DFT results

NaPb2YBr8 [P2/m] / r²SCAN+rVV10 / me* along [101]: 0.27 m_e / conduction-band effective mass at 3° from [10−1]: 3.0 m_e / electron effective mass along the b axis: 5.9 m_e
Rb3OI [P63/mmc] / r²SCAN+rVV10 / electron effective mass in the ab plane: 0.35 m_e / electron effective mass me* along the c direction: 0.33 m_e
Rb2GeCl2F4 [C2/m] / r²SCAN / electron mass 16° off the a-axis: 0.58 m_e / electron effective mass along the b axis: 0.93 m_e / electron effective mass at 16° from the normal to the ab plane: 0.95 m_e
Ca2Ti6O11N2 [Cm] / r²SCAN / electron effective mass along the b axis: 0.92 m_e / electron effective mass along a: 2.1 m_e
Li2CrVS4 [C2/m] / r²SCAN / electron effective mass me* along the c direction: 1.3 m_e / electron effective mass along the b axis: 9.4 m_e / effective electron mass along a*: 23 m_e
Li8ThO6 [R-3] / r²SCAN / electron effective mass in the ab plane: 0.71 m_e / electron effective mass me* along the c direction: 0.72 m_e
Rb3PdH5 [P4/mbm] / r²SCAN / electron effective mass in the ab plane: 1.3 m_e / electron effective mass me* along the c direction: 1.3 m_e
K2UOSe3 [Immm] / r²SCAN+rVV10 / electron effective mass along the b axis: 1.6 m_e / electron effective mass along a: 3.3 m_e
K2NdErSe4 [P2/m] / r²SCAN+rVV10 / electron effective mass along the b axis: 0.44 m_e / electron mass 6° off the a-axis: 0.53 m_e / electron effective mass at 6° from the normal to the ab plane: 0.79 m_e
Bi2SnO5 [Pnma] / r²SCAN / electron effective mass along the b axis: 0.38 m_e / electron effective mass me* along the c direction: 0.96 m_e / electron effective mass along a: 4.8 m_e
Sc2Se3 [R-3m] / r²SCAN+rVV10 / electron effective mass in the ab plane: 0.61 m_e / electron effective mass me* along the c direction: 0.93 m_e
Gd2Zr2O5Se2 [I4/mmm] / r²SCAN / electron effective mass in the ab plane: 0.67 m_e
Sr3Ta2O8 [R-3m] / r²SCAN / electron effective mass in the ab plane: 0.41 m_e / electron effective mass me* along the c direction: 0.54 m_e
Ba3Sb4Se9 [P21/c] / r²SCAN+rVV10 / electron effective mass along a: 0.19 m_e / electron effective mass along the b axis: 6.1 m_e / electron effective mass perpendicular to the ab plane: 24 m_e
Mg3Ni3MnO8 [R-3m] / r²SCAN+U / electron effective mass in the ab plane: 1.8 m_e / electron effective mass me* along the c direction: 7.5 m_e
Ba2BePaS5 [P21] / r²SCAN+rVV10 / electron effective mass along the b axis: 0.56 m_e / electron effective mass along a: 0.73 m_e / electron effective mass perpendicular to the ab plane: 1.3 m_e